Simulation summary

amorphous Al2O3 with fluorine, reconstructed, recoil ejection of F from the surface, F recoil perpendicular to and away from the surface, site 1.58 Å below the outermost atom, 2 F–Al surface bonds, cell area 1.11 nm², 0 K
functional: r²SCAN
remark: a learned potential made the glass
⟨d(F-Al)⟩ to the surface before the kick: 1.83 Å
net atomic charge from Bader analysis of the F atom about to be kicked: -0.87 e
average net atomic charge (Bader) per Al atom bonded to it before the recoil is applied: 2.52 e